DFT results

[DFT-HSE06] Cs1 Mn1 O4 (Pnma): calculated E_g^dir = 3.53 eV, calculated band gap including spin-orbit coupling = 3.51 eV
[DFT-HSE06] C13H17NO2Se (P-1): calculated E_g^dir = 3.01 eV, calculated band gap including spin-orbit coupling = 2.96 eV
[DFT-HSE06] C2 Cu1 O6 Pb1 (P-1): calculated E_g^dir = 3.50 eV, calculated band gap including spin-orbit coupling = 3.48 eV
[DFT-HSE06] C7H11ClCuN2O (P-1): calculated E_g^dir = 3.88 eV